Computed values

Task: estimate the PBEsol result for chromium impurity at the CSL Σ5 (210)[001] symmetric tilt boundary in fcc copper (one solute atom per 0.86 nm²) (remark: the same calculation in r2SCAN missed its lab check).
Answer: segregation energy at the most stable site, relative to a substitutional site in bulk Cu (negative = favorable segregation) -0.21 eV